Computed values

crystal  symmetry  method  result
Ce2I3Cl2  C2/m  r²SCAN+U  magnitude of the spin contribution to the cerium magnetic moment in the presence of SOC 1.35 μ_B
Li2PbCeBr8  P-1  r²SCAN+rVV10  shortest Li–Br distance 2.49 Å; shortest Ce–Br distance 2.75 Å; shortest Pb–Br distance 2.97 Å